Crystal, Symmetry, Functional, Remark, Result
SnHgAg2Se2S2, "C2, no. 5", r2SCAN+rVV10, -, formation energy -0.28 eV/atom
wurtzite GaN, P63mc, "Kwant, on bands from HSE06 with spin-orbit coupling", or less, peak forward tunnelling current -6 log₁₀ of A/cm²
In4Pd2Li, "P4/mmm, no. 123", r²SCAN, -, density 8.32 g/cm³; energy above competing phases 8 meV/atom; cohesive energy 3.28 eV/atom; states at Fermi level 0.28 per eV per atom
Cu2ThSi2, "I4/mmm, no. 139", r²SCAN, -, width of the hyperbolic range of photon energy 0.00 eV; chroma C* 2; lightness L* 77; redness a* -1; yellowness b* -2; least plasma energy over polarisations 3.16 eV